{"compound": "WNiSr2O6 (100) surface", "space_group": "I4/m", "method": "DFT (r2SCAN)", "ionization potential [eV]": 5.73}
{"compound": "ScBiBa2O6 (311) surface", "space_group": "Fm-3m", "method": "DFT (r2SCAN)", "ionization potential [eV]": 4.30}
{"compound": "wurtzite LaN", "space_group": "P63mc", "system": "(11-20) surface", "method": "r2SCAN+rVV10", "ionization potential [eV]": 2.12}
{"compound": "SnMg2O4 (130) surface", "space_group": "Cmc2_1", "method": "DFT (r2SCAN)", "ionization potential [eV]": 5.66}
{"compound": "NbPuO4 (010) surface", "space_group": "C2/c", "method": "DFT (r2SCAN)", "ionization potential [eV]": 4.68}
{"compound": "ZnCu2GeTe2S2 (010) surface", "space_group": "Pmn2_1", "method": "DFT (r2SCAN)", "ionization potential [eV]": 4.93}
{"compound": "InTeS (001) surface", "space_group": "P2_1", "method": "r2SCAN+rVV10", "ionization potential [eV]": 5.14}
{"compound": "Ga12SrO19 magnetoplumbite (10-12) surface", "method": "r2SCAN+rVV10", "ionization potential [eV]": 5.31}
{"compound": "β-As2Te3 (0001) surface", "method": "r2SCAN+D4", "ionization potential [eV]": 4.97}
{"compound": "CdAg2SiS4 (010) surface", "space_group": "Pmn2_1", "method": "DFT (r2SCAN)", "ionization potential [eV]": 5.66}
{"compound": "Ag2RbAsS4 (010) surface", "space_group": "I222", "method": "r2SCAN+rVV10", "ionization potential [eV]": 5.02}
{"compound": "calcite-type FeBO3 (10-14) surface", "method": "r2SCAN+U", "ionization potential [eV]": 7.28}
{"compound": "TiCdLi2O4 (001) surface", "space_group": "I-42m", "method": "DFT (r2SCAN)", "ionization potential [eV]": 4.90}
{"compound": "Be3ZnSe4 (102) surface", "space_group": "I-42m", "method": "DFT (r2SCAN)", "ionization potential [eV]": 6.18}
{"compound": "InBiSe (001) surface", "space_group": "Pnma", "method": "r2SCAN+rVV10", "ionization potential [eV]": 5.32}
{"compound": "AlTl2F5 (100) surface", "space_group": "P4/mmm", "method": "r2SCAN+rVV10", "ionization potential [eV]": 6.48}
{"compound": "In4Se3 (010) surface", "space_group": "Pnnm", "method": "DFT (r2SCAN)", "ionization potential [eV]": 5.14}
{"compound": "GaDyO3 (121) surface", "space_group": "Pnma", "method": "DFT (r2SCAN)", "remark": "4f levels left out", "ionization potential [eV]": 6.64}
{"compound": "OsSbSe (010) surface", "space_group": "P2_1/c", "method": "r2SCAN+rVV10", "ionization potential [eV]": 4.96}
{"compound": "GeTe2 (001) surface", "space_group": "P2_1/c", "method": "r2SCAN+rVV10", "ionization potential [eV]": 5.25}
{"compound": "Bi2CaO5 (001) surface", "space_group": "Pbca", "method": "r2SCAN+rVV10", "ionization potential [eV]": 4.74}
{"compound": "MgCd3S4", "space_group": "Pmn21", "system": "(010) surface", "method": "r2SCAN+rVV10", "ionization potential [eV]": 6.45}
{"compound": "Sr2ZnS3", "space_group": "Pnma", "system": "(210) surface", "method": "r2SCAN+rVV10", "ionization potential [eV]": 4.70}
{"compound": "W2K2O7 (010) surface", "space_group": "P2_1/c", "method": "DFT (r2SCAN)", "ionization potential [eV]": 5.86}
{"compound": "La2O6S (310) surface", "space_group": "C2/c", "method": "r2SCAN+rVV10", "ionization potential [eV]": 6.38}
{"compound": "CdVO3", "space_group": "Pnma", "system": "(011) surface", "method": "r2SCAN+rVV10", "ionization potential [eV]": 4.83}
{"compound": "RbAuTe2", "space_group": "P4/mbm", "system": "(100) surface", "method": "r2SCAN+rVV10", "ionization potential [eV]": 5.18}
{"compound": "ErCu3S3", "space_group": "R-3", "system": "(0001) surface", "method": "DFT (r2SCAN)", "remark": "4f levels left out", "ionization potential [eV]": 4.39}
{"compound": "Ag2Se (210) surface", "space_group": "Pnma", "method": "r2SCAN+rVV10", "ionization potential [eV]": 5.22}
{"compound": "VMgLiO4 (010) surface", "space_group": "Cmcm", "method": "r2SCAN+rVV10", "ionization potential [eV]": 8.04}
{"compound": "ZnCd2Se2S (100) surface", "space_group": "Cmc2_1", "method": "r2SCAN+rVV10", "ionization potential [eV]": 6.11}
{"compound": "Sb2OSeS", "space_group": "C2/m", "system": "(01-1) surface", "method": "r2SCAN+rVV10", "ionization potential [eV]": 5.35}